Computed values

Within DFT-PBEsol, an As1 In3 P1 Sb1(100) slab (Imm2) (film thickness 6.5 Å) is found to have a conduction band minimum below the vacuum level of 4.6 eV.
The (110) surface of zinc-blende GaSb (F-43m) (10.8 Å film) was studied in DFT-PBEsol, where its conduction band minimum below the vacuum level equals 4.1 eV. Experimentally, it has an electron affinity of 4.06 eV (single crystal, (110) face, photoelectric threshold minus gap).
an ordered In0.5Ga0.5Sb(11-20) slab (P3m1) (film thickness 9.1 Å) was studied in r2SCAN+rVV10, where its conduction band minimum below the vacuum level equals 3.9 eV.
a CuPt-ordered Ga0.5Al0.5As(11-20) slab (film thickness 8.0 Å) was studied in DFT-PBEsol, where its conduction band minimum below the vacuum level equals 4.2 eV.
A sheet of CdZnCl4 (C2/m) (2 layers) was studied in HSE06@PBE, where its conduction band minimum below the vacuum level equals 3.6 eV.
a Cd1 Mg2 O4 Zn1(010) slab (Amm2) (film thickness 8.0 Å) was studied in DFT-PBE, where its conduction band minimum below the vacuum level equals 4.8 eV.
Within DFT (LDA), a Ge1 Se2(110) slab (I-42d) (film thickness 15.0 Å) is found to have a conduction band minimum below the vacuum level of 5.0 eV.
a C1 Na1(110) slab (I41/acd) (film thickness 7.1 Å) was studied in LAK, where its conduction band minimum below the vacuum level equals 1.5 eV.